First-principles data

| formula | symmetry | theory | result |
|---|---|---|---|
| AlKRb2As2 | Ibam, No. 72 | r²SCAN+rVV10 | ρ_calc 3.35 g/cm³; cohesion energy 2.74 eV/atom |
| VTiSi | P4/nmm, No. 129 | GGA-PBE | ρ_calc 4.83 g/cm³; E_compound − E_competing phases -2 meV atom⁻¹; cohesion energy 5.75 eV/atom; electronic DOS g(E_F) 0.57 per eV per atom |